| crystal | case | functional | remark | result |
|---|---|---|---|---|
| bond-breaking step N2O* → N2* + oxygen adatom on iridium (111) with a preadsorbed PF3 density of 2.9 nm⁻² | 1.03 nm² cell | rev-vdW-DF2 | not checked against measurements | energy change of the surface reaction, each species adsorbed on its own -2.17 eV |
| ZnF2 (110) surface | ligand transfer F* + AlCl(CH3)2 → CH3* + AlFCl(CH3), which hands CH3 to a top Zn atom (originally bonded to 5 F; already with 1 CH3 in place of as many F), 1.65 nm² cell | r2SCAN+rVV10 | not checked against measurements; other bonds change too; the ligand ends on another atom | reaction energy at infinite separation of both reactants and products 0.00 eV; desorption energy of the product molecule 1.31 eV |
| reaction Ru(EtCp)* → Ru* + (EtCp)* on Al/Ru-terminated RuAl(110) | - | RPBE//rev-vdW-DF2 | this method puts whole depositions too far uphill | energy change of the surface reaction, each species adsorbed on its own 1.40 eV |
| GeSe2 glass | reaction Se-Se + H2S → Se-SH + H-Se of one molecule with one Se-Se bond, at one 2.36 Å bond picked as typical, with the attacked Se bonded to 1 Se and 1 Ge, and the leaving Se to 1 Ge and 1 Se at an angle of 98° to the bond | r2SCAN+rVV10 | this method missed its lab check on reaction energies; a learned potential made the glass | energy change on reaction, starting from the free gas and the gas-free glass (negative when favoured) 0.34 eV |
| H-transfer step from adsorbed CH3CHO to the Pt(111) surface, CH3CHO* → CH3CO* + H* | - | rev-vdW-DF2 | not checked against measurements | energy change of the surface reaction, each species adsorbed on its own -0.87 eV |
| CH3CH2OH* dissociation to CH2CH2OH* + H* on I/Mo(110) with 5.3 I atoms/nm² | 1.12 nm² cell | rev-vdW-DF2 | not checked against measurements; the layer rearranges into a higher form than its reference, and a lower one may exist | energy change of the surface reaction, each species adsorbed on its own 0.15 eV |
| reaction Ni(CH3NC(CH3)NCH2)(Me-amd)* → Ni(Me-amd)* + CH3NC(CH3)NCH2* on Al-terminated Ni2Al3(10-11) | Me-amd: N,N'-dimethylacetamidinate | RPBE//rev-vdW-DF2 | this method puts whole depositions too far uphill | energy change of the surface reaction, each species adsorbed on its own -1.11 eV |
| α-cristobalite SiO2(101) slab terminated by 4.9 single Si–OH groups per nm² of surface | etch step (*NH)Si(CH3)3 + HF(g) → *NH2 + SiF(CH3)3(g) (HF breaking the last Si-N back bond), 1.63 nm² cell | RPBE//r2SCAN+rVV10 | not checked against measurements | energy of reaction for infinitely separated reactants and products -1.06 eV; reaction energy before product desorption (relative to isolated reactants) -0.98 eV; desorption energy E_des of the volatile product -0.08 eV |